Calculated properties

Within LDA, Cd2BiAsS6 (space group P-31c) (remark: doubtful: it includes the strain energy of another functional's geometry) is found to have an E$_{form}$ of -0.27 eV per atom.